Calculated properties

formula & system & method & remark & result \\
\hline
H-terminated Si(100)-(2×1) (one H per dimer atom) & band of the umbrella of CH3 bonded to C (6 modes per cell) at the reacting site after the step Si-H* + Mo(NtBu)2(NMe2)2 → Si-Mo(NtBu)2(NMe2)* + HNMe2, 1.2 nm² cell & PBEsol & not checked against measurements; the product may have lower forms & absolute IR intensity A per cell (E-field perpendicular to the surface) 13 km/mol \\
alpha-cristobalite SiO2 (101) surface carrying 4.9 × 10¹⁴ single silanols/cm² & band of the Zr-O stretch of OH bonded to Zr (mixed with the bend of OH bonded to Zr; 2 modes per cell) at the reacting site before the step Zr-O-H* + HfCl4 → Zr-O-HfCl3* + HCl (earlier: ZrCl4 binds at O-H and loses Cl as HCl, then H2O replaces the grafted group's Cl with OH, releasing HCl (three times)), 1.6 nm² cell & PBEsol & not checked against measurements; less sure, as it couples to atoms that were held & absolute IR intensity A per cell (E-field perpendicular to the surface) 13 km/mol \\
Si0.5Ge0.5(100) with OH on the Si atom and H on the Ge atom of every dimer, alternating sides along the row & band of the bend of GeH bonded to Ge and two Si (2 modes per cell) at the reacting site after the step O-H* + SiMe3(NMe2) → O-SiMe3* + HNMe2, 1.2 nm² cell & PBEsol & not checked against measurements; one random arrangement of the alloy; the product may have lower forms; rough, from few k-points & in-plane IR intensity per cell (x + y) 760 km/mol \\
(0001) face of beta-Si3N4 carrying 6.0 NH2 sites and 6.0 NH sites per nm² & band of the symmetric Si-Cl stretch of Cl bonded to Si (mixed with the skeletal bend at SiH bonded to two Cl and N; one mode per cell) at the reacting site after the step N-H* + SiHCl3 → N-SiHCl2* + HCl, 1.5 nm² cell & PBEsol & not checked against measurements; the product may have lower forms; less sure, as it couples to atoms that were held & absolute IR intensity A per cell (E-field perpendicular to the surface) 16 km/mol \\
NH2/H-terminated GaN(10-10) (one NH2 on each surface Ga, one H on each surface N) & band of the Ga-N stretch of NH2 bonded to Ga (4 modes per cell) at the reacting site before the step N-H* + HfCl4 → N-HfCl3* + HCl, 1.0 nm² cell & r²SCAN+rVV10 & not checked against measurements & absolute IR intensity A per cell (E-field perpendicular to the surface) 68 km/mol \\
bare Ru(0001) surface & band of the C-H stretch of CH3 bonded to three Ru (one mode per cell) at the reacting site after the step AlMe2(OiPr) → AlMe(OiPr)* + Me*, 1.0 nm² cell & PBEsol & not checked against measurements; the product may have lower forms & absolute IR intensity A per cell (E-field perpendicular to the surface) 0.0 km/mol \\
hydroxyl-terminated monoclinic HfO2(-111) with 2.3 terminal and 2.3 bridged OH per nm² & band of the bend of CH bonded to two C and Ru (the 6th highest in wavenumber of 6 such; 5 modes per cell) at the reacting site after the step O-H* + RuCp2 → O-Ru(C5H5)* + CpH, 1.3 nm² cell & r²SCAN+rVV10 & not checked against measurements; the product may have lower forms & absolute IR intensity A per cell (E-field perpendicular to the surface) 40 km/mol \\
(2×1)-reconstructed Ge(100) surface with each dimer capped by one OH and one H and all OH on the same side of the row & band of the Ge-O stretch of OH bonded to Ge (2 modes per cell) at the reacting site after the step O-H* + Hf(NEtMe)4 → O-Hf(NEtMe)3* + HNEtMe, 1.3 nm² cell & rev-vdW-DF2 & not checked against measurements; the product may have lower forms & absolute IR intensity A per cell (E-field perpendicular to the surface) 22 km/mol \\
hydroxylated α-Al2O3(0001) (15.3 bridging OH/nm²) & band of the symmetric Hf-O stretch of O bonded to C and Hf (mixed with the motion of the slab's own bonds; one mode per cell) at the reacting site after the step O-H* + Hf(OMe)4 → O-Hf(OMe)3* + MeOH, 1.4 nm² cell & rev-vdW-DF2 & not checked against measurements; the product may have lower forms; less sure, as it couples to atoms that were held & absolute IR intensity A per cell (E-field perpendicular to the surface) 1.0 km/mol \\
Ir(111) with 0.25 ML of O in fcc hollows, (2×2) & band of the antisymmetric C-H stretch of CH2 bonded to C and Ir (one mode per cell) at the reacting site after the step Pt(MeCp)Me3 → C9H15Pt* + H* (Pt(MeCp)Me3 dissociates at a C-H bond of the ring's methyl), 1.0 nm² cell & PBEsol & not checked against measurements; the product may have lower forms & absolute IR intensity A per cell (E-field perpendicular to the surface) 0.2 km/mol \\
a-InGaZnO4 (6.9 OH/nm²) & band of the symmetric C-H stretch of CH3 bonded to Si (the higher in wavenumber of 2 such; one mode per cell) at the reacting site after the step O-H* + O-SiMe2(NMe2)* → (O)2SiMe2* + HNMe2 (earlier: SiMe2(NMe2)2 binds at O-H and loses NMe2 as HNMe2), 1.2 nm² cell & r²SCAN+rVV10 & not checked against measurements; one small patch, and a learned potential made the glass; the product may have lower forms & absolute IR intensity A per cell (E-field perpendicular to the surface) 4.3 km/mol \\
bare Rh(111) surface & band of the skeletal bend at CH bonded to two C and Rh (mixed with the antisymmetric Rh-C stretch of CH bonded to two C and Rh; Rh-C stretch of CH bonded to two C and Rh; the 3rd highest in wavenumber of 3 such; one mode per cell) at the reacting site before the step C5H5* + H* → CpH (earlier: CpH dissociates at a bond to H), 1.0 nm² cell & PBEsol & not checked against measurements & absolute IR intensity A per cell (E-field perpendicular to the surface) 0.0 km/mol \\
clean β-Ga2O3(010) surface & band of the symmetric C-H stretch of CH3 bonded to Si (3 modes per cell) at the reacting site after the step SiMe3(NMe2) → SiMe3* + NMe2*, 1.4 nm² cell & PBEsol & not checked against measurements; the product may have lower forms; rough, from few k-points & in-plane IR intensity per cell (x + y) 97 km/mol \\
bare Mo(110) surface & band of the bend of CH bonded to two C and Mo (the lower in wavenumber of 2 such; one mode per cell) at the reacting site after the step RuCp2 → Ru(C5H5)* + C5H5*, 1.1 nm² cell & r²SCAN+rVV10 & not checked against measurements; the product may have lower forms & absolute IR intensity A per cell (E-field perpendicular to the surface) 2.3 km/mol \\
NH2/H-terminated AlN(10-10) (one NH2 on each surface Al, one H on each surface N) & band of the bend of NH bonded to three Al (the lower in wavenumber of 2 such; 2 modes per cell) at the reacting site before the step N-H* + SiMe3(NMe2) → N-SiMe3* + HNMe2, 0.9 nm² cell & r²SCAN+rVV10 & not checked against measurements & absolute IR intensity A per cell (E-field perpendicular to the surface) 0.2 km/mol \\